Simulation summary

r2SCAN+rVV10 predicts that Co3RhSi8 (cobalt rhodium silicide) (Pm-3m) has a density of electronic states g(E) within roughly 0.4 eV on either side of the Fermi level of 0.302 states/eV per atom.
rVV10 predicts that Sn2PtS3Se3 (Cm) has a lowest Γ-point phonon frequency excluding acoustic modes (imaginary reported as negative) of 51.75 cm^-1.
HSE06 gives Sn7Ge4Si (P3m1) a density of electronic states g(E) within roughly 0.4 eV on either side of the Fermi level of 0.062 states/eV per atom.
LAK gives HfW2TiO8 (hafnium tungsten titanium oxide) (Imm2) a density of electronic states g(E) within roughly 0.4 eV on either side of the Fermi level of 0.345 states/eV per atom.
PET-OMAD-S (machine-learned potential) gives Lu3Al (Pm-3m) an E_f of -0.21 eV per atom.
PBEsol gives Si2SnGe (Cc) (+2% [001] uniaxial strain) a calculated direct band gap of 0.496 eV.
HSE06 predicts that BeHg3S4 (beryllium mercury sulfide) (I-42m) ((001) plane strained biaxially by -1%) has a calculated bandgap energy of 1.39 eV.
r2SCAN gives MgGa2Ge (magnesium gallium germanide) (P4/mmm) (remark: doubtful: it relaxed to a cell whose proportions differ from the given one's by over 8%) a (ρλ)_avg over directions of 6.856 10⁻¹⁶ Ω m², a bulk resistivity × MFP, basal plane of 7.835 10⁻¹⁶ Ω m², a bulk resistivity × MFP, c direction of 5.486 10⁻¹⁶ Ω m², a polycrystalline Poisson's ratio ν (Hill average) of 0.404, a longitudinal wave velocity of the polycrystalline aggregate of 3.768 km s⁻¹ and a transverse acoustic velocity vT in polycrystalline form of 1.511 km s⁻¹.
LDA predicts that TiGeO4 (I41/a) has a calculated bandgap energy of 2.62 eV.
SOGGA predicts that RhZn2Ga intermetallic (P63/mmc) has an E_f of -0.33 eV per atom.
PBEsol gives HfTa2Mo intermetallic (P4/mmm) (using the TiTa2Mo cell parameters) a bulk resistivity × MFP, basal plane of 4.898 10⁻¹⁶ Ω m² and a bulk resistivity × MFP, c direction of 7.224 10⁻¹⁶ Ω m².
PBEsol gives BaZnNiGa intermetallic (R3m) an intrinsic resistivity at 300 K of 32.9 μΩ-cm.
PBEsol predicts that HgCdSn2Sb4 (mercury cadmium tin antimonide) (I-4) has a lowest Γ-point phonon frequency excluding acoustic modes (imaginary reported as negative) of 24.76 cm^-1.
r2SCAN predicts that TiAu5 (Cmmm) (at 10 GPa) has a unit-cell edge length a of 4.116 angstrom, a length of lattice vector b of 12.20 angstrom, a c-axis lattice parameter of 3.906 angstrom, a D_calc of 17.48 g/cm³, an avg. NN distance rNN of 2.784 angstrom and a shortest Ti–X distance (X in the first shell) of 2.781 angstrom.
PBEsol predicts that Cs4Cu3Ag intermetallic (Pmm2) (+2% biaxial strain parallel to (001), zero out-of-plane strain) (remark: without LO-TO splitting) has a highest Γ-point phonon frequency of 215 cm^-1.
r2SCAN gives Zr2Si2TeSe (P4mm) ((110) plane strained biaxially by -1%) a lowest Γ-point phonon frequency excluding acoustic modes (imaginary reported as negative) of 85.42 cm^-1.
PBEsol predicts that Li3Zr3PdPt2Ga3 (Imm2) has a transverse acoustic velocity vT in polycrystalline form of 2.748 km s⁻¹ and a Debye temperature from elastic constants of 366.9 K.
r2SCAN+rVV10 predicts that Ca3PbO5 (calcium lead oxide) (P-43m) has a mh* (harmonic average over directions) of 1.715 m₀.
r2SCAN predicts that A15 Nb3Au (+3% biaxial strain parallel to (111), zero out-of-plane strain) has a lowest Γ-point phonon frequency excluding acoustic modes (imaginary reported as negative) of 69.00 cm^-1.
HSE06 predicts that NiCuAs2 (nickel copper arsenide) (P-3m1) has a Debye temperature from elastic constants of 253.5 K.
MACE-MPA-0 (machine-learned potential) gives Mg4IrPdGe2 (P-6m2) a lowest Γ-point phonon frequency excluding acoustic modes (imaginary reported as negative) of 71.79 cm^-1.
HSE06 predicts that Ba2AgCuS4 (P4/mmm) has an E_f of -1.15 eV per atom.
r2SCAN predicts that B2 RuGa has an ω_max(Γ) of the simulation cell of 262.9 cm^-1, a polycrystalline Poisson's ratio ν (Hill average) of 0.301, a longitudinal wave velocity of the polycrystalline aggregate of 5.915 km s⁻¹, a transverse acoustic velocity vT in polycrystalline form of 3.156 km s⁻¹ and a Debye temperature from elastic constants of 440.7 K.
PBEsol on HSE06 bands with spin–orbit coupling predicts that SrPbS2 (strontium lead sulfide) (R-3m) has a directionally averaged electron mobility at 300 K of 80.14 cm²/(V s), a basal-plane component of the electron mobility tensor at 300 K of 94.70 cm²/(V s), an electron mobility μe in the c direction at 300 K of 51.03 cm²/(V s), a μh (300 K, directional average) of 56.48 cm²/(V s), an in-plane (ab) hole mobility at 300 K of 54.28 cm²/(V s) and a c-axis hole mobility at 300 K of 60.87 cm²/(V s).
rVV10 gives AgBrCl (P2/m) a unit-cell edge length a of 6.811 angstrom, a length of lattice vector b of 3.739 angstrom, a c-axis lattice parameter of 6.841 angstrom, a D_calc of 4.693 g/cm³, an avg. NN distance rNN of 2.582 angstrom and an average distance from Ag to its 4 nearest neighbors of 2.582 angstrom.
r2SCAN gives HfPt2Au intermetallic (I4/mmm) ((001) plane strained biaxially by -1%) (remark: without LO-TO splitting) a highest Γ-point phonon frequency of 153 cm^-1.
Measurements on GaN (P63mc) find a thermal conductivity of 2 W/(cm K) (single crystal, 1e+18 carriers per cm³, in the basal plane, 298 K, n-type, laser flash). Measurements on unstrained GaN (P63mc) find a thermal conductivity of 2 W/(cm K) (300 K) and a thermal conductivity of 200 W/(m K) (along c). Measurements on unstrained GaN (wurtzite, P63mc) find an electronic permittivity of 5.4. r2SCAN gives wurtzite GaN (P63mc) (+1% biaxial strain in the (11-20) plane) a lowest Γ-point phonon frequency excluding acoustic modes (imaginary reported as negative) of 142.0 cm^-1, a mean high-frequency relative permittivity of 5.500, a κl,avg (300 K) of 205.5 W m⁻¹ K⁻¹, a κL (⊥ c, 300 K) of 208.0 W m⁻¹ K⁻¹, a c-axis lattice thermal conductivity at 300 K of 200.6 W m⁻¹ K⁻¹ and an orientation-averaged phonon thermal conductivity at 300 K for isotopically pure material of 280.5 W m⁻¹ K⁻¹.
PBEsol gives Zr2SbS (R3m) an atomic volume of 20.2 Å^3/atom.
r2SCAN gives Ge3Si6C (Cm) a unit-cell edge length a of 12.47 angstrom, a length of lattice vector b of 3.757 angstrom, a c-axis lattice parameter of 9.221 angstrom, a D_calc of 3.520 g/cm³, an avg. NN distance rNN of 2.219 angstrom and a lattice angle β of the conventional cell of 119.5 degrees.
DD-RSH-CAM predicts that MgHg2Zn3Te6 (magnesium mercury zinc telluride) (P3m1) (under uniaxial strain of -3.6% in the [0001] direction, other dimensions fixed) has a calculated bandgap energy of 1.56 eV.
r2SCAN gives Ba2RuAlO6 (barium ruthenium aluminum oxide) (Fm-3m) (under +4.5% shear between [110] and [001]) (remark: not the ground state) a lowest Γ-point phonon frequency excluding acoustic modes (imaginary reported as negative) of 133.1 cm^-1.
PET-MAD-S 1.6 (machine-learned potential) gives ScBi2S4Br (C2/m) (remark: without LO-TO splitting) a highest Γ-point phonon frequency of 292 cm^-1.